Computed values

According to r²SCAN, monoclinic WVP4 (Cm, monoclinic) has a V 3d contribution to N(EF) in states per eV per V atom of 0.89, a W 5d contribution to N(EF) in states per eV per W atom of 0.52 and a P 3p contribution to N(EF) in states per eV per P atom of 0.079.
According to r²SCAN, orthorhombic GaPd3La4 (Pmm2, orthorhombic) has a La 5d contribution to N(EF) in states per eV per La atom of 0.90, a La 4f contribution to N(EF) in states per eV per La atom of 0.094, a Pd 4d contribution to N(EF) in states per eV per Pd atom of 0.097, a Ga 4s contribution to N(EF) in states per eV per Ga atom of 0.016 and a Ga 4p contribution to N(EF) in states per eV per Ga atom of 0.58.
At the r²SCAN level, SrMgPd2Ga4 (R-3m) shows a Sr 4d contribution to N(EF) in states per eV per Sr atom of 0.35, a Pd 4d contribution to N(EF) in states per eV per Pd atom of 0.22, a Ga 4s contribution to N(EF) in states per eV per Ga atom of 0.053 and a Ga 4p contribution to N(EF) in states per eV per Ga atom of 0.43.
According to r²SCAN, hexagonal Ta2MgN3 (P63/mcm, hexagonal) has a Ta 5d contribution to N(EF) in states per eV per Ta atom of 0.010 and a N 2p contribution to N(EF) in states per eV per N atom of 0.001.
At the r²SCAN level, La2ScZn3 (P63/mmc) shows a La 5d contribution to N(EF) in states per eV per La atom of 1.24, a La 4f contribution to N(EF) in states per eV per La atom of 0.12, a Sc 3d contribution to N(EF) in states per eV per Sc atom of 1.35 and a Zn 3d contribution to N(EF) in states per eV per Zn atom of 0.012.
According to r²SCAN, trigonal Mg2YS3 (P-3m1, trigonal) has an Y 4d contribution to N(EF) in states per eV per Y atom of 0.96 and a S 3p contribution to N(EF) in states per eV per S atom of 0.043.
At the r²SCAN level, Al3Cr4Zr2C3 i-MAX phase shows a Zr 4d contribution to N(EF) in states per eV per Zr atom of 0.50, a Cr 3d contribution to N(EF) in states per eV per Cr atom of 0.79, an Al 3p contribution to N(EF) in states per eV per Al atom of 0.12 and a C 2p contribution to N(EF) in states per eV per C atom of 0.095.
At the r²SCAN level, cubic AlTiCu2 (Fm-3m, cubic) shows a Cu 3d contribution to N(EF) in states per eV per Cu atom of 0.093, a Ti 3d contribution to N(EF) in states per eV per Ti atom of 1.02 and an Al 3p contribution to N(EF) in states per eV per Al atom of 0.18.
According to r²SCAN, rhombohedral Cd4Au2Ag (R-3m, rhombohedral) has an Ag 4d contribution to N(EF) in states per eV per Ag atom of 0.033, an Au 5d contribution to N(EF) in states per eV per Au atom of 0.048 and a Cd 4d contribution to N(EF) in states per eV per Cd atom of 0.005.
According to r²SCAN, Ba2AlSn2 (Ibam) has a Ba 5d contribution to N(EF) in states per eV per Ba atom of 0.32, an Al 3p contribution to N(EF) in states per eV per Al atom of 0.043, a Sn 5s contribution to N(EF) in states per eV per Sn atom of 0.012 and a Sn 5p contribution to N(EF) in states per eV per Sn atom of 0.86.
According to r²SCAN, SrPt2Ge (Pnma) has a Sr 4d contribution to N(EF) in states per eV per Sr atom of 0.24, a Pt 5d contribution to N(EF) in states per eV per Pt atom of 0.24, a Ge 4s contribution to N(EF) in states per eV per Ge atom of 0.035 and a Ge 4p contribution to N(EF) in states per eV per Ge atom of 0.43.
At the r²SCAN level, EuZn2Si2O7 (Cmcm) shows a Eu 5d contribution to N(EF) in states per eV per Eu atom of 0.002, a Eu 4f contribution to N(EF) in states per eV per Eu atom of 0.89, a Zn 3d contribution to N(EF) in states per eV per Zn atom of 0.00, a Si 3p contribution to N(EF) in states per eV per Si atom of 0.00 and an O 2p contribution to N(EF) in states per eV per O atom of 0.001.
At the r²SCAN level, rhombohedral Sn4Pt2Cr (R-3m, rhombohedral) shows a Cr 3d contribution to N(EF) in states per eV per Cr atom of 0.49, a Pt 5d contribution to N(EF) in states per eV per Pt atom of 0.15, a Sn 5s contribution to N(EF) in states per eV per Sn atom of 0.049 and a Sn 5p contribution to N(EF) in states per eV per Sn atom of 0.30.
According to r2SCAN+rVV10, monoclinic CuAgSb2Se4 (C2, monoclinic) has an Ag 4d contribution to N(EF) in states per eV per Ag atom of 0.004, a Cu 3d contribution to N(EF) in states per eV per Cu atom of 0.019, a Sb 5s contribution to N(EF) in states per eV per Sb atom of 0.005, a Sb 5p contribution to N(EF) in states per eV per Sb atom of 0.014 and a Se 4p contribution to N(EF) in states per eV per Se atom of 0.016.
At the r²SCAN level, Sc6Cu5 (Immm) shows a Sc 3d contribution to N(EF) in states per eV per Sc atom of 0.82 and a Cu 3d contribution to N(EF) in states per eV per Cu atom of 0.098.
According to r²SCAN, LaRhAl (P-62m) has a La 5d contribution to N(EF) in states per eV per La atom of 0.92, a La 4f contribution to N(EF) in states per eV per La atom of 0.12, a Rh 4d contribution to N(EF) in states per eV per Rh atom of 0.51 and an Al 3p contribution to N(EF) in states per eV per Al atom of 0.69.
At the r²SCAN level, tetragonal Pt5SiSb (P4/mmm, tetragonal) shows a Pt 5d contribution to N(EF) in states per eV per Pt atom of 0.36, a Si 3p contribution to N(EF) in states per eV per Si atom of 0.072, a Sb 5s contribution to N(EF) in states per eV per Sb atom of 0.079 and a Sb 5p contribution to N(EF) in states per eV per Sb atom of 0.54.
At the r²SCAN level, tetragonal Au5Li4 (I4/mmm, tetragonal) shows an Au 5d contribution to N(EF) in states per eV per Au atom of 0.042.
According to r²SCAN, orthorhombic ordered Zr0.75Ti0.25Ru (Pmmm, orthorhombic) has a Zr 4d contribution to N(EF) in states per eV per Zr atom of 0.22, a Ti 3d contribution to N(EF) in states per eV per Ti atom of 0.34 and a Ru 4d contribution to N(EF) in states per eV per Ru atom of 0.16.
At the r²SCAN level, LaGa3 (P63/mmc) shows a La 5d contribution to N(EF) in states per eV per La atom of 0.42, a La 4f contribution to N(EF) in states per eV per La atom of 0.077, a Ga 4s contribution to N(EF) in states per eV per Ga atom of 0.025 and a Ga 4p contribution to N(EF) in states per eV per Ga atom of 0.20.
According to r²SCAN, cubic InCuY2 (Fm-3m, cubic) has an Y 4d contribution to N(EF) in states per eV per Y atom of 0.97, a Cu 3d contribution to N(EF) in states per eV per Cu atom of 0.11, an In 5s contribution to N(EF) in states per eV per In atom of 0.016 and an In 5p contribution to N(EF) in states per eV per In atom of 0.13.
According to r²SCAN, tetragonal GaY5Si2 (I4/mcm, tetragonal) has an Y 4d contribution to N(EF) in states per eV per Y atom of 0.70, a Ga 4s contribution to N(EF) in states per eV per Ga atom of 0.008, a Ga 4p contribution to N(EF) in states per eV per Ga atom of 0.13 and a Si 3p contribution to N(EF) in states per eV per Si atom of 0.11.
According to r²SCAN, tetragonal Al2Rh2NiCoTi2 (P-4m2, tetragonal) has a Ti 3d contribution to N(EF) in states per eV per Ti atom of 0.66, a Co 3d contribution to N(EF) in states per eV per Co atom of 0.28, a Ni 3d contribution to N(EF) in states per eV per Ni atom of 0.84, a Rh 4d contribution to N(EF) in states per eV per Rh atom of 0.44 and an Al 3p contribution to N(EF) in states per eV per Al atom of 0.30.
At the r²SCAN level, tetragonal CrZnN2 (I-42d, tetragonal) shows a Zn 3d contribution to N(EF) in states per eV per Zn atom of 0.007, a Cr 3d contribution to N(EF) in states per eV per Cr atom of 0.23 and a N 2p contribution to N(EF) in states per eV per N atom of 0.069.
At the r²SCAN level, hexagonal Fe3MnTi2 (P63/mmc, hexagonal) shows a Ti 3d contribution to N(EF) in states per eV per Ti atom of 0.39, a Mn 3d contribution to N(EF) in states per eV per Mn atom of 0.51 and a Fe 3d contribution to N(EF) in states per eV per Fe atom of 0.31.
At the r²SCAN level, monoclinic Au3Ag8 (C2/m, monoclinic) shows an Ag 4d contribution to N(EF) in states per eV per Ag atom of 0.042 and an Au 5d contribution to N(EF) in states per eV per Au atom of 0.064.
At the r²SCAN level, TiMnPd2 (I4/mmm) shows a Ti 3d contribution to N(EF) in states per eV per Ti atom of 0.83, a Mn 3d contribution to N(EF) in states per eV per Mn atom of 0.33 and a Pd 4d contribution to N(EF) in states per eV per Pd atom of 0.14.
At the r2SCAN+rVV10 level, monoclinic MnAg5Br12 (C2/m, monoclinic) shows an Ag 4d contribution to N(EF) in states per eV per Ag atom of 0.55, a Mn 3d contribution to N(EF) in states per eV per Mn atom of 0.39 and a Br 4p contribution to N(EF) in states per eV per Br atom of 0.66.
At the r²SCAN level, Y2Rh4In3 (Cmce) shows an Y 4d contribution to N(EF) in states per eV per Y atom of 0.35, a Rh 4d contribution to N(EF) in states per eV per Rh atom of 0.45, an In 5s contribution to N(EF) in states per eV per In atom of 0.062 and an In 5p contribution to N(EF) in states per eV per In atom of 0.36.
At the r²SCAN level, tetragonal ordered Cu3In0.2Al0.8 (P4/mmm, tetragonal) shows a Cu 3d contribution to N(EF) in states per eV per Cu atom of 0.075, an In 5s contribution to N(EF) in states per eV per In atom of 0.058, an In 5p contribution to N(EF) in states per eV per In atom of 0.41 and an Al 3p contribution to N(EF) in states per eV per Al atom of 0.42.
According to r²SCAN, Y2Pt6Ga (C2/m) has an Y 4d contribution to N(EF) in states per eV per Y atom of 0.39, a Pt 5d contribution to N(EF) in states per eV per Pt atom of 0.32, a Ga 4s contribution to N(EF) in states per eV per Ga atom of 0.066 and a Ga 4p contribution to N(EF) in states per eV per Ga atom of 0.28.
According to r²SCAN, orthorhombic ZnNi3B (Pmma, orthorhombic) has a Ni 3d contribution to N(EF) in states per eV per Ni atom of 0.48, a Zn 3d contribution to N(EF) in states per eV per Zn atom of 0.011 and a B 2p contribution to N(EF) in states per eV per B atom of 0.21.